Computed values

Mg2Zn3O5 [R3m, #160] was studied in r2SCAN+D3(BJ), where its ⟨ε∞⟩ equals 3.636 and its static refractive index n(0) averaged over directions equals 1.907.
Within r2SCAN meta-GGA, HgTl2SnI4 [C2/m, #12] is found to have a ⟨ε∞⟩ of 6.585 and a static refractive index n(0) averaged over directions of 2.566.
Y2Ag2Se3S [Cm, #8] was studied in r2SCAN+D3(BJ), where its ⟨ε∞⟩ equals 6.776 and its static refractive index n(0) averaged over directions equals 2.603.
Within GGA-PBEsol, Ba2ZrPdO6 [Fm-3m, #225] (remark: doubtful) is found to have a ⟨ε∞⟩ of 6.943 and a static refractive index n(0) averaged over directions of 2.635.